When HfS2Te2V (P-6m2) is calculated with LDA (VWN), the density of states within about 0.2 eV of the Fermi energy is 0.565 states/eV per atom, the spin polarization around the Fermi energy is 9.38 % and the largest local magnetic moment (spin contribution) is 0.715 μ_B.
When GeTi3 (Pm-3n) (on the lattice of Ti3Sn) is calculated with r2SCAN meta-GGA, the density of states within about 0.2 eV of the Fermi energy is 0.734 states/eV per atom, the spin polarization around the Fermi energy is -4.09 % and the largest local magnetic moment (spin contribution) is 0.879 μ_B.
When BPt2 (P63/mmc) (+2.25% biaxial strain in the (0001) plane, other dimensions held) is calculated with HISS+SOC, the density of states within about 0.2 eV of the Fermi energy is 0.457 states/eV per atom, the total energy per atom referenced to zero strain is 19.07 meV atom⁻¹ and the average of the two in-plane principal stresses (tension taken as positive) is 10.26 GPa.
We ran WC on V3C4 (Immm) and found that its density of states within about 0.2 eV of the Fermi energy is 0.686 states/eV per atom.
We ran WC on lutetium monosilicide (Cmcm) and found that its density of states within about 0.2 eV of the Fermi energy is 0.462 states/eV per atom.
When Ca2Ni2Zn (Immm) is calculated with OFR2, the density of states within about 0.2 eV of the Fermi energy is 0.513 states/eV per atom.
When Mg2InGa (P4/mmm) is calculated with HSE06 hybrid DFT, the density of states within about 0.2 eV of the Fermi energy is 0.306 states/eV per atom.
When Pt3Se4Te2 (P3m1) (at 2 GPa) is calculated with MN15-L, the density of states within about 0.2 eV of the Fermi energy is 0.296 states/eV per atom.